Computed values

We ran PBE on Cd2TiSnO6 [R3] and found that its average electron effective mass is 0.34 mₑ. We ran PBE+D3(BJ) on WSSe [P-3m1] and found that its average electron effective mass is 0.50 mₑ. When MgCdI4 [C2/m] is calculated with rVV10, the average electron effective mass is 0.47 mₑ. When Zn2SiGeN4 [Pc] is calculated with PBEsol, the average electron effective mass is 0.27 mₑ. When SnSi2Ge3 [Pmn21] is calculated with PBE (remark: doubtful: the gap is so narrow that the bands may be inverted), the average electron effective mass is 0.02 mₑ. We ran PBEsol on In2SeS [Pmn21] and found that its average electron effective mass is 0.21 mₑ. We ran r²SCAN on Na3BSe2S [Cc] and found that its average electron effective mass is 1.42 mₑ. We ran r²SCAN on a two-dimensional crystal of CdI2-type NiO2 (1 layer) and found that its average electron effective mass is 1.00 mₑ. We ran r²SCAN on LuTaO4 [C2/m] and found that its average electron effective mass is 1.06 mₑ. We ran PBE on MgZnSi2O6 [R3] and found that its average electron effective mass is 0.37 mₑ. We ran LDA on Cs2Rb3KBr6 [Cmmm] and found that its average electron effective mass is 0.29 mₑ. We ran PBE on Nb2SbO7F [Amm2] and found that its average electron effective mass is 0.52 mₑ. We ran LDA on Ga3Al2As4P [Cm] (remark: doubtful) and found that its average electron effective mass is 0.08 mₑ. We ran PBEsol on Y2TaNbO8 [P2] and found that its average electron effective mass is 3.06 mₑ. We ran RPBE on CsRbPtCl6 [F-43m] and found that its average electron effective mass is 1.17 mₑ. When LiZnPSe4 [I-4] is calculated with r²SCAN, the average electron effective mass is 0.98 mₑ. When GaAl2PAs2 [I-4m2] is calculated with PBE+D3(BJ) (remark: doubtful), the average electron effective mass is 0.22 mₑ. When antiperovskite Na3OBr is calculated with r²SCAN, the average electron effective mass is 0.32 mₑ. When In2AlGaO6 [R3] is calculated with r²SCAN, the average electron effective mass is 0.25 mₑ. When Ga2Al2SbAs3 [Fmm2] is calculated with PBEsol+D3(BJ) (remark: doubtful), the average electron effective mass is 0.05 mₑ. When InGaAl5PAs6 [Cm] is calculated with PBE, the average electron effective mass is 0.09 mₑ. When Cs2Na2SiO4 [P-1] is calculated with PBEsol, the average electron effective mass is 0.41 mₑ. When Li2TeO4 [Cmcm] is calculated with PBE+D3(BJ), the average electron effective mass is 0.57 mₑ. When a two-dimensional crystal of MoSeTe is calculated with LDA (VWN), the average electron effective mass is 0.60 mₑ.